DFT results

amorphous phase of InGaZnO4 (270 K/ps quench), O atom (bonded to 3 In; 3.90 Å from the defect) at interstitial H (charge -1; as H on metal; nearest metals In at 1.8 Å, In at 2.8 Å, Zn at 3.1 Å, Ga at 3.1 Å and Zn at 3.3 Å)
functional: LAK on r2SCAN geometries
remark: such values missed their lab check; a learned potential made the glass; usually not the lowest form at this charge
¹⁷O quadrupolar coupling constant C_Q: 3.53 MHz